DFT results

Ag1 Cu1 Ge2 Sr1 (space group I4̄m2, no. 119), Al substitutional on Ge, Al doping level: 25% | AM05 | density of states within about 0.4 eV of the Fermi energy 0.353 states/eV per atom
delafossite ScCuO2 (space group R-3m), Pb substituting for Sc, 1 in 13 | MN15 | net magnetic moment of the simulation cell (spin only) 1 Bohr magnetons | maximum spin magnetic moment on a single atom 0.293 Bohr magnetons